First-principles data

Formula  Case  Functional  Remark  Result
clean (-111)-oriented monoclinic ZrO2 surface  F atom (in C4F4; bonded to C; F-C 1.30 Å) of reacted hexafluorobutadiene (split into C4F4 (on O and Zr) and 2 × F (on Zr)), at a coverage of 0.75/nm²  r2SCAN on r2SCAN+rVV10 geometries  other products may be lower  Bader charge of F (ground state) -0.64 e; Bader charge of F (with the core hole, counting its charge) 0.07 e; adsorbate's gain of Bader electrons with the core hole (which overstates the charge transfer) 0.35
reaction intermediate along the gas-phase insertion pathway from HfCl4 and SiF2 to Hf(SiClF2)Cl3  singlet, with both the reactant and the product bonds  ωB97M-V//ωB97X-D3(BJ)  not checked against measurements  enthalpy at 298 K relative to the separated reactants -50.8 kJ/mol
Σ65 (740)[001] symmetric tilt grain boundary in fcc Rh  -  LAK + Landauer transport  the same calculation in r2SCAN missed its lab check  specific resistance 0.353 fΩ m²; mean electron reflection probability 45.6 %; Landauer conductance per area 1.291 ×10¹⁵ S/m²
methylated amorphous SiO2 (a model of SiOCH), with 2.8 Si-CH3 and 1.4 OH per nm²  reaction PH2(tBu) → C4H10P* + H* (by P-H scission, with the H going to the surface's O, opening one of the surface's Si-O bonds; PH2(tBu) = (tert-butyl)phosphine), 1.45 nm² cell  r2SCAN+rVV10  one patch of a glass that a learned potential made; the slab may have a lower form  Bader charge of the reacting O atom at the transition state -1.54 e; Bader charge of the reacting Si atom at the transition state 3.05 e; Bader charge of the reacting P atom at the transition state 0.43 e; Bader charge of the reacting H atom at the transition state 0.52 e